| crystal | system | functional | remark | result |
|---|---|---|---|---|
| amorphous SiO2 with 4.1 F per nm² | etch step (*O)2SiF2 + FNO(g) → (*O)SiF3 + *ONO (FNO breaking the Si-O back bond; once the site has reacted with 1 HF), at the Si that starts bonded to F at 1.56, F at 1.57, O at 1.60 and O at 1.60 Å, whose 1.60 Å bond breaks, 1.45 nm² cell | r²SCAN+rVV10 | one patch of a glass that a learned potential made; one site of one small amorphous model; the surface is metastable, as it has a lower form; charges from the smooth valence density | combined Bader charge of the atoms originally in the gas phase, with the products still adsorbed -0.42 e |
| clean AlN(10-10) | etch step CH2F2(g) → CH2 (on 1 N) + 2 F (each on 1 Al), with the surface's Al-N formed, and Al-N parted (CH2F2 breaking its C-F bond), in-plane cell area of 0.93 nm² | r²SCAN+rVV10 | crowded by its periodic images; charges from the smooth valence density | overall Bader (AIM) charge on the atoms of gas-phase origin at the TS geometry -0.23 e; combined Bader charge of the atoms originally in the gas phase, with the products still adsorbed -0.73 e |
| clean GaAs(110) | etch step CH2F2(g) → CH2F (on 1 As) + F (on 1 Ga) (CH2F2 breaking its C-F bond), in-plane cell area of 1.35 nm² | r²SCAN+rVV10 | charges from the smooth valence density | overall Bader (AIM) charge on the atoms of gas-phase origin at the TS geometry -0.23 e; combined Bader charge of the atoms originally in the gas phase, with the products still adsorbed -0.91 e |
| bare α-Al2O3(0001) | reaction Ta(NtBu)(NEt2)3 → Ta(NtBu)(NEt2)2* + NEt2* (dissociative adsorption), simulation cell of area 1.37 nm² | r²SCAN+rVV10 | charges from the smooth valence density | Bader charge summed over the atoms from the gas phase, transition state -0.09 e; Q<sub>Bader</sub> (gas-derived atoms, adsorbed products) -0.14 e |